First-principles data

An In atom (bonded to 4 O at 1.99 to 2.11 Å) in amorphous oxide with a metal composition of In:Ga:Zn = 1:1:2 (pristine, quenched model 1) was studied in r2SCAN with semicore states (remark: such values missed their lab check, which had only other elements; a learned potential made the glass), where its quadrupole coupling C_Q of ¹¹⁵In equals -375 MHz.
Within RPBE-D3//r2SCAN+rVV10, HNMe2 adsorbed on Si0.5Ge0.5(100)-(2×1), with one H on each dimer atom (associative (non-dissociative) adsorption at 0.82 nm⁻²) (remark: not checked against measurements; one random arrangement of the alloy) is found to have an adsorption energy (negative if bound) of -0.31 eV.
the aqueous conversion of [Cd(C4H4O6)(H2O)5] (capped trigonal prismatic, singlet, ligand bound by 1 alcohol OH and 1 carboxyl O, protonated at alcohol O and coordinated alcohol O) to [Cd(C4H4O6)(H2O)3] (octahedral, singlet, ligand bound by 1 alcohol OH and 2 carboxyl O, protonated at alcohol O and coordinated alcohol O) (balanced by liquid water; ligand, in any protonation state: L-tartrate) was studied in ωB97M-V/SMD//B3LYP-D4 with no outer waters (remark: not checked against measurements), where its standard Gibbs energy change at 25 °C equals -14.8 kJ/mol.
Within HSE06-D3//r2SCAN+rVV10, CHF3 adsorbed on bare β-Ga2O3(010) (coverage 0.73 per nm², intact) (remark: not checked against measurements; the surface is metastable, as it has a lower form) is found to have an adsorption energy (negative if bound) of -0.52 eV.
The reaction O-[C3H9Si]* + Hf(NMe2)4 → O-Hf(NMe2)3* + [C3H9Si]NMe2 (Hf(NMe2)4 = tetrakis(dimethylamido)hafnium) at a full inhibitor layer of (diethylamino)trimethylsilane (bound by SiMe3(NEt2) + H* → SiC3H9* + C4H11N; 2.5 per nm²), less one molecule per cell, on amorphous HfO₂ with 6.7 OH/nm² (1.19 nm² supercell, gas pressure 10 Pa) was studied in transition-state theory on r2SCAN+rVV10 (remark: not checked against measurements; an unconfirmed saddle; one patch of a glass that a learned potential made; other bonds change too; with estimated vibrations), where its log10 of the net rate per site in s⁻¹, ignoring competing reactions (150 °C) equals -13.7, its log10 of the net rate per site in s⁻¹, ignoring competing reactions (250 °C) equals -12.6 and its log10 of the net rate per site in s⁻¹, ignoring competing reactions (350 °C) equals -11.8.
Within r2SCAN ΔSCF on HSE06 geometries, a Ga atom (bonded to 4 N at 1.88 to 2.29 Å; 2.0 Å from the defect's centre; 5.8 Å into the GaN from the interface at the N face (000-1) of GaN) at interstitial H (charge +1; 4.7 Å into the GaN from the interface at the Ga face (0001) of GaN) in a stack of SiO₂/GaN (polar faces) (remark: atoms' shifts narrowly missed their lab check; one small model of the interface) is found to have a core-level Ga 2p binding-energy shift (relative to the mean line inside the GaN without the defect) of 1.06 eV.
A Ga atom (neighbours O at 1.83, 1.84, 1.85 and 1.88 Å; nearest metal Ga at 3.06 Å; 2.33 Å from the defect) at interstitial H (charge +1; as a hydroxyl; nearest metals Ga at 2.3 Å, In at 2.8 Å, In at 2.9 Å, In at 3.2 Å and In at 3.3 Å) in amorphous InGaZnO4 of low density (5.53 g/cm³) was studied in r2SCAN ΔSCF (remark: not checked against measurements; a learned potential made the glass; without the cell's charged background, about 0.2 eV higher per unit of positive charge), where its core-level Ga 2p binding-energy shift (relative to its element's mean in the defect-free film) equals 0.24 eV.
the hcp-Ti (213̄3) twin GB was studied in r2SCAN + Landauer transport (remark: this method missed its lab check; a lower structure may exist; may depend on the cell's size), where its specific resistance equals 2.59 fΩ m², its mean electron reflection probability equals 61.7 % and its Landauer conductance per area equals 0.2384 ×10¹⁵ S/m².
LiPt (P-6m2) ((10-10) top surface, current in that plane and perpendicular to [-12-10], single crystal with fully diffuse surfaces) was studied in r2SCAN + a Boltzmann size-effect model (remark: not checked against measurements; its bulk resistivity comes from a calculation that missed its lab check), where its square-wire resistivity at 295 K (5 nm wide) equals 106 μΩ cm, its square-wire resistivity at 295 K (10 nm wide) equals 57.7 μΩ cm and its square-wire resistivity at 295 K (20 nm wide) equals 33.7 μΩ cm.
the H-transfer step HCOOH(ad) + hfac(ad) → HCOO(ad) + hfacH(ad) on the (111) facet of Ir (Hhfac: hexafluoroacetylacetone (enol), hfac: hexafluoroacetylacetonate) was studied in harmonic transition-state theory on r2SCAN+rVV10//rev-vdW-DF2 (remark: the same calculation in rev-vdW-DF2 missed its lab check on barriers; a lower minimum lies just before the saddle), where its log10 of the forward rate constant in s⁻¹ (200 °C, per site at unit coverages) equals 13.0, its log10 of the forward rate constant in s⁻¹ (300 °C, per site at unit coverages) equals 12.9 and its log10 of the forward rate constant in s⁻¹ (400 °C, per site at unit coverages) equals 12.9.
Within B3LYP-D4/C-PCM, the intermediate in the aqueous cleavage of the Si-Si bond of SiF-Si under the dimer of a nine-atom cage cut from Si(100) and capped with H (a cluster model of silicon) by water (3 further explicit waters, in pure water, direct path with no adduct; at this point: with the bond broken and a new group on the center) is found to have a Si-Si distance (bond to the leaving group) of 3.953 Å, a Si-O distance (new bond) of 1.661 Å and an angle between the new bond and the bond to the leaving group of 51 degrees.
The recoil ejection of F from the surface of F-modified (100) Si (2×1 reconstruction, starting termination of one H per dimer atom, 3.4 F-for-H substitutions per nm²) (single trajectory, topmost F bonded to 1 surface Si atom and given 6.824 eV of kinetic energy along the outward normal, 1.18 nm² supercell, T = 0 K) was studied in r2SCAN molecular dynamics, where its force pulling the F back (at 6.76 fs) equals 3.92 eV/Å, its force pulling the F back (at 14.86 fs) equals 3.01 eV/Å, its force pulling the F back (at 23.86 fs) equals 2.24 eV/Å, its force pulling the F back (at 35.86 fs) equals 1.18 eV/Å, its force pulling the F back (at 50.86 fs) equals 0.55 eV/Å and its force pulling the F back (at 67.36 fs) equals 0.29 eV/Å.
the gas-phase silylation Rh(C2H4)2(acac) + SiH4 → Rh(C2H4)2(SiH3) + Hacac (Hacac: acetylacetone (enol), acac: acetylacetonate) was studied in r2SCAN-D4//ωB97X-D3(BJ) (remark: not checked against measurements), where its transition-state enthalpy at 298 K (relative to the separated reactants, singlet path, step 1 of 2) equals 14.1 kJ/mol.
Within optB88-vdW//rev-vdW-DF2, the reaction CH3CHCH* → CH3CCH* + H* on Hf/N-terminated HfN(100) (remark: not checked against measurements; the program warned about an electronic state) is found to have a reaction energy (each species adsorbed separately) of 0.24 eV.
Within LC-ωPBE-D3(BJ)/SMD//B3LYP-D4, NH₂O⁻ attack on cluster-modeled low-k organosilicate (Si(CH₃)₃-OSiH₃) in water with Si-O bond rupture (microsolvated by 3 extra waters, 1 mol/L etchant, associative route) (remark: this method missed its lab check) is found to have a Gibbs energy barrier at 25 °C (largest rise from the reactants or any minimum reached first) of 64.2 kJ/mol and a log10 of the Eyring rate per bond in s⁻¹ (25 °C, 1 mol/L of etchant) of 1.5.
HfCl4 adsorbed on a full inhibitor layer of ethanol (bound by EtOH + OH* → C2H5O* + H2O; 4.1 per nm²), less one molecule per cell, on amorphous TiO₂ with 4.1 OH/nm² (1.46 nm² supercell) was studied in r2SCAN+rVV10 (remark: not checked against measurements; includes a rearrangement of the surface; one patch of a glass that a learned potential made), where its molecular adsorption energy (negative if bound) equals -2.10 eV.
the reaction CH2C* + O* → CHC* + OH* on Mo(110) was studied in RPBE//rev-vdW-DF2 (remark: only an estimate, as no saddle converged), where its activation barrier from the separately adsorbed reactants equals 1.13 eV.
An O atom (neighbours Ga at 1.85 Å (which has 4 O), Zn at 2.01 Å (4 O), Zn at 2.04 Å (3 O), Zn at 2.29 Å (4 O); 3.11 Å from the defect) at an O vacancy (charge 0; the missing O was bonded to 1 In and 2 Zn; nearest metals Zn at 1.6 Å, Zn at 1.7 Å, In at 1.9 Å, Zn at 3.0 Å and Zn at 3.0 Å) in amorphous oxide with a metal composition of In:Ga:Zn = 1:3:6 (broadened by 1 eV, energy scale aligned to the experimental peak of ZnO) was studied in LAK with a full core hole on r2SCAN geometries (remark: not checked against measurements; a learned potential made the glass), where its peak cross-section of the O K-edge absorption (1st of 3 peaks) equals 1.00 Mb, its peak cross-section of the O K-edge absorption (2nd of 3 peaks) equals 1.00 Mb and its peak cross-section of the O K-edge absorption (3rd of 3 peaks) equals 0.52 Mb.
Within scalar-relativistic r2SCAN, an isolated pair of neutral Na and Cd atoms (lowest electronic state found, classical scattering by the repulsive part of the potential, Na striking Cd at rest, by laboratory energy) (remark: not checked against measurements) is found to have a nuclear stopping cross section (at 120 eV) of 122 eV Å², a nuclear stopping cross section (at 361 eV) of 215 eV Å², a nuclear stopping cross section (at 1205 eV) of 351 eV Å² and a nuclear stopping cross section (at 3614 eV) of 498 eV Å².
Within ωB97M-V//ωB97X-D3(BJ), the gas-phase dissociation SiH3(nPr)⁺ → SiH3⁺ + nPr (remark: not checked against measurements) is found to have a dissociation energy at 0 K of 1.99 eV.
Within r2SCAN+rVV10, an antiparallel bilayer of WS2 on MoS2 midway between AbA BaB and AbA CbC stacking (stacking listed bottom to top, anions in uppercase, strained to a common in-plane lattice constant, symmetric dual-gate doping, electronic temperature 300 K, fixed atomic positions) (remark: not checked against measurements) is found to have an electronic free energy relative to AbA BaB stacking with 3×10¹³ holes per cm² of 20.68 meV per unit cell, an electronic free energy relative to AbA BaB stacking with 1×10¹³ holes per cm² of 20.26 meV per unit cell, an electronic free energy relative to AbA BaB stacking with 0.3×10¹³ holes per cm² of 20.05 meV per unit cell, an electronic free energy relative to AbA BaB stacking with no carriers of 19.95 meV per unit cell, an electronic free energy relative to AbA BaB stacking with 0.3×10¹³ electrons per cm² of 19.94 meV per unit cell and an electronic free energy relative to AbA BaB stacking with 1×10¹³ electrons per cm² of 19.92 meV per unit cell.
An O atom (bonded to 3 Ga; 3.83 Å from the defect) at an O vacancy (charge +2; the missing O was bonded to 3 Ga; nearest metals Ga at 2.0 Å, Ga at 2.2 Å, Ga at 2.3 Å, Ga at 3.2 Å and Ga at 3.9 Å) in a-In-Ga-O (cation ratio In:Ga = 1:5) was studied in DFT (r2SCAN) (remark: such values missed their lab check; a learned potential made the glass), where its quadrupole coupling C_Q of ¹⁷O equals 5.20 MHz and its field-gradient asymmetry η equals 0.20.
Within harmonic transition-state theory on optB88-vdW//rev-vdW-DF2, CH₃C(C)CHCC* dissociation into CH₃C(C)CHC* and C* on Ru(0001) with 11.8 preadsorbed O atoms per nm² (surface cell area 1.02 nm²) (remark: the same calculation in rev-vdW-DF2 missed its lab check on clean surfaces' barriers) is found to have a log10 of the forward rate constant in s⁻¹ (200 °C) of -7.0, a log10 of the forward rate constant in s⁻¹ (300 °C) of -3.5, a log10 of the forward rate constant in s⁻¹ (400 °C) of -1.1 and a log10 of the backward rate constant in s⁻¹ (300 °C, per site at unit coverages) of 3.6.
the aqueous equilibrium [Co(H2O)6]²⁺ + Cl⁻ ⇌ [CoCl(H2O)5]⁺ + H2O was studied in PBE0-D3(BJ)/SMD//B3LYP-D4 with 12 explicit outer waters (remark: the same calculation in ωB97M-V/SMD missed its lab check; the method's mean absolute error on like measurements is 2.2 log units), where its log10 of the binding constant at 25 °C equals 1.4.